formula; space group; system; method; remark; result
CoSi2; Fm-3m; free-standing 1.24 nm thick (100) film, 9 atomic layers, both faces Si-terminated, 300 K, current along [011]; RPBE on rescaled r2SCAN geometries; not checked against measurements; "ballistic conductance per width (Fermi level shifted by -0.2 eV) 13.8 G₀/nm; ballistic conductance per width (Fermi level shifted by -0.1 eV) 14.3 G₀/nm; ballistic conductance per width (Fermi level shifted by +0.1 eV) 12.8 G₀/nm; ballistic conductance per width (Fermi level shifted by +0.2 eV) 11.2 G₀/nm"
RhAl (rhodium aluminide); Pm-3m, No. 221; freestanding 0.45-nm-thick (100)-oriented thin film, 3-atomic-layer slab, Al termination on both surfaces, 300 K, current ∥ [011]; PBEsol on rescaled r2SCAN geometries; "not checked against measurements; the relaxation wasn't fully converged; functionals differ widely on its moments"; "ballistic conductance per width 6.49 G₀/nm; ballistic conductance per cross-sectional area 1.13 ×10¹⁵ S/m²; ratio to the bulk's ballistic conductance per area 2.67; ratio to the bulk's conductivity (at the same constant relaxation time) 1.66; share of the ballistic conductance in the majority spin channel 55 %"